Calculated properties

At the r²SCAN level, ScTaPd6 [P4/mmm] shows an average Sc Bader charge of 1.67 e, an average Ta Bader charge of 1.60 e and an average Pd Bader charge of -0.54 e.